First-principles data

At the PET-OMat-S (machine-learned potential) level, a platinum atom occupying a silver lattice site (site 2 of 3) in monoclinic Ag5Cu4 [C2/m] (substitution level 1/20) shows a substitution energy of -0.4 eV.
According to rev-vdW-DF2, a chlorine atom occupying an oxygen lattice site (site 1 of 2) in paramelaconite (Cu4O3) (substitution level 1/12) (remark: doubtful: it includes the strain energy of another functional's geometry) has a substitution energy of 2.2 eV.
According to DFT-HSE06, an arsenic atom occupying a silicon lattice site (4-fold site) in orthorhombic La2Cu4ZnSi3 [C222] (substitution level 1/9) has a substitution energy of -0.6 eV.
According to SG4, a tantalum atom occupying an yttrium lattice site (13-fold site) in orthorhombic Y6Co2Zn [Immm] (substitution level 1/24) (remark: doubtful: it includes the strain energy of another functional's geometry) has a substitution energy of 1.1 eV.
According to DFT-PBEsol, an yttrium atom occupying a strontium lattice site in tetragonal BaSr2Ca3 [P4/mmm] (substitution level 1/8) has a substitution energy of 0.5 eV.
At the PET-OMAD-S (machine-learned potential) level, a zirconium atom occupying a titanium lattice site in tetragonal TiNb2 [I4/mmm] (substitution level 1/9) shows a substitution energy of 0.1 eV.
According to PET-OMat-S (machine-learned potential), Ta substituting for Ti in TiSe2 [C2/m] (1 in 12) (remark: doubtful: it includes the strain energy of another functional's geometry) has a substitution energy of 0.9 eV.
According to optB88-vdW, Ag substituting for Ni in YRh2NiB [P2/m] (1 in 6) (remark: doubtful: it includes the strain energy of another functional's geometry) has a substitution energy of 1.3 eV.
According to DFT-r2SCAN, La substituting for Y in Mg2YGe2 [I4/mmm] (1 in 5) has a substitution energy of -0.6 eV.
According to DFT-PBEsol, a scandium atom occupying a zinc lattice site in hexagonal ZnTe [P63mc] (substitution level 1/18) has a substitution energy of -0.2 eV.
At the DFT-HSE06 level, a lithium atom occupying a magnesium lattice site (site 1 of 3) in monoclinic Mg3Cd3S4Te2 [Cm] (substitution level 1/9) (remark: doubtful) shows a substitution energy of 1.3 eV.
According to r2SCAN+D3(BJ)-ATM, a sulfur atom occupying an oxygen lattice site (5-fold site) in monoclinic Ba2LaNbO6 [C2/m] (substitution level 1/24) (remark: doubtful: it includes the strain energy of another functional's geometry) has a substitution energy of 2.9 eV.
According to SevenNet-l3i5 (machine-learned potential), a beryllium atom occupying a cobalt lattice site in cubic Laves phase NbCo2 (substitution level 1/16) has a substitution energy of -0.5 eV.
According to DFT-r2SCAN, a lead atom occupying a copper lattice site in T′-La2CuO4 (substitution level 1/5) has a substitution energy of -0.1 eV.
At the TM level, a gold atom occupying an arsenic lattice site in luzonite Cu3AsS4 (substitution level 1/4) (remark: doubtful: it includes the strain energy of another functional's geometry) shows a substitution energy of 1.3 eV.
At the r2SCAN+SOC level, a lead atom occupying a silicon lattice site in cubic PtGaSi [F-43m] (substitution level 1/8) shows a substitution energy of 1.3 eV.